RPBE on r2SCAN geometries run on AlRh (Pm-3m), vacancy-assisted Re migration, substitutional on the Al site, paired with an Al vacancy, chemical potentials limited by the elemental phases or spontaneous vacancy formation, competing compounds neglected (remark: the same calculation in r2SCAN missed its lab check; diffusion in real samples may be far faster) finished: Q with thermal equilibrium vacancies (Rh-rich limit) = 3.04 eV, Q with thermal equilibrium vacancies (Al-rich limit) = 4.63 eV
r2SCAN+rVV10 run on a bilayer of GaSe-type Ga2SeTe (Te-Ga-Ga-Se from the bottom) on SnSe2 sliding from AbC AccA to AbC BaaB stacking, sites lettered from the bottom, anions in capitals, strained to a common lattice (remark: not checked against measurements) finished: cell parameter a = 3.866 angstrom, in-plane strain εxx = εyy of the SnSe2 layer = 1.31 %, biaxial strain of the GaSe-type Ga2SeTe (Te-Ga-Ga-Se from the bottom) layer = -1.25 %, magnitude of the electrostatic potential step across a lone GaSe-type Ga2SeTe layer on this lattice = 0.339 V
r²SCAN run on Ag (Fm-3m), [100] tensile deformation with full transverse and shear relaxation (remark: past the first instability in r2SCAN) finished: [010] lateral strain at a longitudinal tensile strain of 12.5% = -3.9 %, [010] lateral strain at a longitudinal tensile strain of 15% = -4.4 %, [010] lateral strain at a longitudinal tensile strain of 17.5% = -4.9 %, [010] lateral strain at a longitudinal tensile strain of 20% = -5.2 %, [010] lateral strain at a longitudinal tensile strain of 22.5% = -5.6 %, [010] lateral strain at a longitudinal tensile strain of 25% = -5.8 %
r²SCAN run on ZnO (P6_3mc), WZ structure, constant hydrostatic P = 8 GPa, tension ∥ [0001], other σij relaxed, σ and ε referenced to the hydrostatic state at P finished: Cauchy stress at 15% tensile strain = 30.0 GPa, Cauchy stress at 17.5% tensile strain = 35.6 GPa, Cauchy stress at 20% tensile strain = 40.1 GPa, Cauchy stress at 22.5% tensile strain = 42.1 GPa, Cauchy stress at 23.8% tensile strain = 41.0 GPa, Cauchy stress at 25% tensile strain = 32.9 GPa
r2SCAN+rVV10//rev-vdW-DF2 run on c-CH2CH2CH2CH2CH2CH/Ir(100) (remark: the same calculation in rev-vdW-DF2 missed its lab check) finished: energy of formation from CH4(g) and H2(g) = 3.73 eV
HSE06 run on MgO (Fm-3m), pair made of B on the Mg site and B on the Mg site, charge +1, spin 1/2, about C2 symmetry, nucleus: O with 1 B at 1.49 Å and 5 Mg at 2.10 to 2.41 Å, 1.49 Å from the atom with the most spin, mean of 2 alike (remark: this charge is never the stable one) finished: ¹⁷O A-tensor eigenvalue of smallest magnitude = -13.4 MHz, ¹⁷O HFC principal value Aii (second largest in magnitude) = -13.6 MHz, oxygen-17 hyperfine interaction tensor eigenvalue farthest from zero = -45.2 MHz, core contribution to the ¹⁷O Fermi contact term = 7.81 MHz
RPBE//r2SCAN+rVV10 run on hydroxylated monoclinic-phase ZrO2(001) at 7.5 bridging OH per nm², reaction O-H* + TaCl5 → O-TaCl4* + HCl (first ligand exchange), periodic cell with a 1.07 nm² cross section (remark: r2SCAN+rVV10 missed its lab check on barriers; a higher saddle may lie on the way; a lower path may exist; the path ends above the lowest product, and the step's own rise may be far lower; the saddle may be that of another motion) finished: overall barrier for reaction and desorption, taken as the largest uphill energy difference from any earlier to any later state = 1.09 eV
RPBE on rescaled r2SCAN geometries run on TaSi2 (P6222), free-standing 0.97 nm diameter [10-10] nanowire, 42 atoms per repeat, as Ta14Si28 (remark: partly reconstructed from the ideal cut) finished: g(EF), electronic density of states per atom at the Fermi level = 0.505 states/(eV atom)
r2SCAN on HSE06 geometries run on baddeleyite-type HfO2, pair made of W on the Hf site and Mg on the Hf site, charge -1, spin 1/2, about C1 symmetry, nucleus: Hf with 7 O at 2.04 to 2.24 Å, 3.48 Å from the atom with the most spin finished: net spin within the atom's Voronoi cell = 0.002 electrons
LDA run on wurtzite-structure GaN containing 16.7 at.% calcium and 16.7 at.% zirconium relative to total cations, (0001)-oriented film at -2% biaxial strain, single Ga32Ca8Zr8N48 special quasirandom structure, monodomain (remark: not checked against measurements) finished: piezoelectric coefficient e33 = 0.99 C m⁻², piezoelectric coefficient e31 = -0.76 C m⁻², piezoelectric coefficient e15 = -0.49 C m⁻², effective piezoelectric stress coefficient e31,f of a clamped film = -1.23 C m⁻²
r²SCAN run on amorphous In-Ga-Zn oxide (In:Ga:Zn = 3:2:1), O atom (bonded to 2 Ga and 1 Zn; 3.53 Å from the defect) at an O vacancy holding one H (charge -1; as H on metal; the missing O was bonded to 2 In, 1 Ga and 1 Zn; nearest metals Ga at 1.6 Å, In at 2.1 Å, In at 2.2 Å, Zn at 2.9 Å and Zn at 3.0 Å) (remark: not checked against measurements; a learned potential made the glass; it may ionize in a larger cell; metals trap two of the electrons, and in HSE06 such forms are almost never as stable as charge +1; without the cell's charged background, about 0.2 eV higher per unit of positive charge; with the core hole its sign may differ) finished: initial-state O 1s core-level binding energy shift relative to the O average in the defect-free film = 0.35 eV, initial-state O 1s core-level binding energy shift relative to the same atom in the defect-free structure = -0.10 eV
PBEsol on r2SCAN geometries run on AlSc (Pm-3m), Ta on the Sc site (remark: not checked against measurements) finished: heat of solution of tantalum (references: bulk Ta and bulk Sc) = 1.40 eV
PBEsol with a finer k-mesh on r2SCAN+rVV10 geometries run on ferroelectric t-PbTiO3(001) (P4mm) between (001)-oriented chromium plates with no voltage across them, 16 cation planes thick, ending in TiO2 below and PbO above, bcc Cr strained to fit the film, abrupt single-domain model, at the top electrode (remark: the same calculation in r2SCAN+rVV10 missed its lab check; carriers spilled into the film in r2SCAN+rVV10, so barriers and fields reflect a pinned band edge, not the interface; sensitive to the k-mesh; includes any change in the interface's bonding) finished: electron barrier change ΔΦn upon polarization switching (away from the electrode minus toward it) = 0.01 eV
r2SCAN+rVV10 run on otherwise bare GaAs(001)-c(4×4)α surface, reaction C2H5* + H* → C2H6(g) (recombinative desorption) at the two atoms of one dimer (Ga-C2H5 and As-H), site: central dimer of a block, cell area: 1.28 nm² (remark: this method missed its lab check on barriers; the surface rearranged as it relaxed) finished: activation barrier = 1.42 eV, Ea,rev (from adsorbed products) = 1.86 eV
HSE06 on r2SCAN geometries run on non-crystalline InGaZnO4, H atom (neighbours Zn at 1.68 Å (which has 3 O), In at 1.98 Å (6 O); nearest O at 2.41 and 2.74 Å) at an O vacancy with one H 4.1 Å away (charge 0; as H on metal; the missing O was bonded to 2 In, 1 Ga and 1 Zn; the metals nearest to the vacant site are In at 1.9 Å, In at 2.1 Å, Zn at 2.2 Å, Ga at 3.3 Å and Ga at 3.4 Å) (remark: a learned potential made the glass; it may ionize in a larger cell; this form is never the stable one in HSE06) finished: s-channel spin population in the atom's projector augmented-wave sphere = 0.003 electrons
HSE06 on r2SCAN geometries run on a-GaZnO (Ga:Zn = 1:5), Zn atom (bonded to 4 O; to 5 O without the defect; 2.02 Å from the defect) at an O vacancy (charge +2; the missing O was bonded to 1 Ga and 2 Zn; nearest metals Zn at 2.0 Å, Zn at 2.7 Å, Ga at 2.7 Å, Zn at 2.8 Å and Zn at 3.0 Å) (remark: such values missed their lab check; a learned potential made the glass; includes a lasting rearrangement of the glass) finished: ⁶⁷Zn quadrupole coupling constant (C_Q) = 22.3 MHz
harmonic transition-state theory on optB88-vdW//rev-vdW-DF2 run on the reaction CH3CH(CH3)OH* → CH3CH(CH2)OH* + H* on Mo(110) precovered with 10.7 F per nm², 1.12 nm² cell (remark: the same calculation in rev-vdW-DF2 missed its lab check on clean surfaces' barriers; the layer has a lower arrangement that the search missed; the layer rearranges into a higher form than its reference, and a lower one may exist; may be too fast, as any rise to the separated fragments isn't counted) finished: log10 of the rate constant of the forward reaction in s⁻¹ at 200 °C = -0.7, log10 of the rate constant of the forward reaction in s⁻¹ at 300 °C = 1.6, log10 of the rate constant of the forward reaction in s⁻¹ at 400 °C = 3.2
LAK on r2SCAN+rVV10 geometries run on 2H-MoTe2:Sb (P63/mmc, [Sb] = 5.4×10²⁰ cm⁻³, 2.08% of Te sites), bulk layered compound, periodic impurities in the neutral charge state, lattice vectors from r2SCAN+rVV10 before doping, SOC off (remark: not checked against measurements) finished: free holes per dopant = 1
DD-RSH-CAM run on ZrHfO4 (P-1), Rh on the Hf site, ordered phase of the alloy (remark: less sure for a partly filled d or f shell) finished: transition level ε(+/0) measured from the VBM = 1.62 eV, donor ionization energy (+/0) = 4.91 eV, acceptor ionization energy (0/−) = 2.26 eV, transition level ε(0/−) measured down from the CBM = 4.27 eV, transition level ε(−/2−) measured from the VBM = 4.48 eV, transition level ε(−/2−) measured down from the CBM = 2.04 eV
r2SCAN ΔSCF on r2SCAN+rVV10 geometries run on hydroxylated β-Ga2O3(010), with 5.8 terminal OH and 5.8 bridging OH per nm², surface O atom (bonded to H and Ga, and to Al of the adsorbate; 0.2 Å below the adsorbate-free surface's top heavy atom; one of 2 alike) beside the adsorbed product of the step O-H* + AlMe2(OiPr) → O-AlMe(OiPr)* + CH4, coverage 0.73 per nm² (remark: its lab check passed, but had no case like this; the product may have lower forms) finished: binding energy Eb of the oxygen 1s level with respect to the vacuum level of the surface without adsorbates (calibrated to one measured line) = 537.14 eV, O 1s chemical shift referenced to the substrate's own O 1s line = 1.41 eV, initial-state contribution to the O 1s core-level shift relative to the substrate peak = 0.34 eV, final-state component of the O 1s CLS (referenced to the substrate line) = 1.07 eV
r2SCAN+rVV10 run on SiHMe3 adsorbed on hydroxylated bixbyite In2O3(111), with 3.4 bridging OH per nm², molecular adsorption, coverage 0.56 nm⁻² (remark: not checked against measurements; at best metastable, as a reacted form is lower in r2SCAN+rVV10) finished: E_ads (negative for stable adsorption) = -0.70 eV
r2SCAN+rVV10//rev-vdW-DF2 run on AlH(CH3)* on Al-terminated RuAl(100) at a preadsorbed Cp coverage of 3.1 nm⁻², simulation cell of 1.61 nm² in the surface plane (remark: the same calculation in rev-vdW-DF2 missed its lab check on clean surfaces) finished: formation energy using bulk aluminum and the gas-phase CH4 molecule as references = 0.09 eV
PBEsol on r2SCAN geometries run on Ti2AlC (P63/mmc), K migration by the vacancy mechanism, on Al's site, paired with a vacancy of Al (remark: not checked against measurements; a structure wasn't relaxed in its final electronic state) finished: solute–vacancy binding energy (positive = attractive) = 0.30 eV
rev-vdW-DF2 on r2SCAN+rVV10 geometries run on glassy TiSi2O6, one Xe atom, lowest-energy interstitial site of one cell, centre 3.02 Å from the nearest pristine host atom, shortest contact with the host Xe···O 3.22 Å (remark: not checked against measurements; a learned potential made the glass) finished: E(host + dissolved gas) − E(host) − E(free gas) = -0.11 eV
G0W0@ωB97X-D3(BJ)//ωB97X-D3(BJ) run on gaseous RuFCl3, name: trichlorofluororuthenium (remark: not checked against measurements; a ground state's spin is unsure) finished: BE of occupied level 7 (levels counted from the highest, degeneracies grouped) = 14.5 eV, BE of occupied level 8 (levels counted from the highest, degeneracies grouped) = 16.0 eV, BE of occupied level 9 (levels counted from the highest, degeneracies grouped) = 16.7 eV, BE of occupied level 10 (levels counted from the highest, degeneracies grouped) = 25.6 eV, BE of occupied level 11 (levels counted from the highest, degeneracies grouped) = 36.2 eV
r2SCAN+rVV10 run on amorphous SiOCN with 11 at.% H (Si40O40N18C10H14 model), reaction Si-C + H2S → Si-SH + H-C of one molecule with one Si-C bond, one representative 1.86 Å bond forming angles of 109°, 110° and 112° at C, with 2 O, 1 N and 1 C substituents on the attacked Si and 2 H and 2 Si on the leaving C (remark: the glass is a bond-switching model) finished: zero-point shift in the energy of the molecular precursor state at the bond (free gas and empty glass as reference) = 0.05 eV, zero-point vibrational energy (ZPVE) correction to the saddle-point energy relative to the free molecule and the gas-free glass = 0.05 eV, ΔZPE of reaction (vs. free molecule + bare glass) = 0.19 eV
HSE06 ΔSCF on r2SCAN+rVV10 geometries run on clean hexagonal La2O3(0001), surface O atom (bonded to La, and to C of the adsorbate; 1.8 Å above the adsorbate-free surface's top heavy atom) beside intact adsorbed Mo(CO)6, at a coverage of 0.83/nm² (remark: its lab check passed, but had no case like this; the substrate's O line converged slowly; a bond of the surface opens; a little less sure, as it converged slowly) finished: O 1s chemical shift referenced to the substrate's own O 1s line = 2.26 eV
one-shot HSE06 on r2SCAN+rVV10 orbitals and geometries run on (100) slab in vacuum with 8 cation layers cleaved from bulk rock-salt AlN (space group Fm-3m), 2×2 surface unit cell, area 32 Å², H2O adsorbed on both sides, 3 on each (remark: the same calculation in r2SCAN+rVV10 missed its lab check; it may have no barrier to the lower form; only metastable) finished: γ_surf (mean of both faces, relative to the crystal and free H2O at 0 K) = -0.96 J m-2, [E(slab + n H2O) − E(bare slab) − n E(H2O)]/n = -1.655 eV
r2SCAN+rVV10 run on an As dangling bond (backed by three Ga) near the interface of HfO2 on GaAs(110), 1.2 Å into the GaAs from interface 2, the lower (110) face of GaAs against HfO2, total charge 0, reaction: As• + HCl → As-Cl + H (remark: one path at one site in one model; not checked against measurements) finished: ΔE_rxn (separated reactants → separated products) = 1.79 eV
HSE06 on r2SCAN+rVV10 geometries run on monoclinic (P21/c) HfO2 with Sc on 12.5% of the cation sites and compensating vacancies on 3.12% of the O sites, clamped to the polar phase's (001) plane at 0% biaxial strain, in its own lowest orientation, one quasi-random Hf28Sc4O62 cell (remark: not checked against measurements) finished: calculated band gap (counting any defect levels) = 5.16 eV
r2SCAN+rVV10 run on amorphous Nb2O5, reaction Nb-O + H2 → Nb-H + H-O of one molecule with one Nb-O bond, at one 2 Å bond picked as typical, with the attacked Nb bonded to 6 O, and the leaving O to 2 Nb at an angle of 163° to the bond, at the transition state (remark: a learned potential made the glass; reducing the cations instead may be far more favourable; the attacked bond doesn't fully break; a higher saddle may lie on the way) finished: leaving-group distance d(Nb–O_lg) at the attacked Nb = 2.29 angstrom, Nb–H distance (attacked atom to the molecule's attacking atom) = 1.88 angstrom, interatomic distance between the reacting molecule's attacking H and the migrating H = 1.18 angstrom, leaving O–transferred H separation = 1.08 angstrom
LC-ωPBE-D3(BJ)/SMD//B3LYP-D4 run on aqueous-phase scission of the zirconium–oxygen bond in Zr(OH)3-OZr(OH)3 (a molecular model for ZrO2) by HF, explicit solvation by 4 further H2O, 1 mol dm⁻³ etchant, mechanism in which the metal first coordinates the new ligand (remark: this method missed its lab check; the metal has fewer neighbors than in many solids, so may react far more easily than its film; the metal may hold too few waters; ωB97M-V's barriers on metals are below measured ones; forms with a further bridge, which can be much lower, were left out) finished: activation free energy at 25 °C (largest rise from the reactants or any earlier minimum) = 52.3 kJ/mol, log10(k_Eyring/s⁻¹) per bond at 25 °C with 1 mol/L etchant = 3.6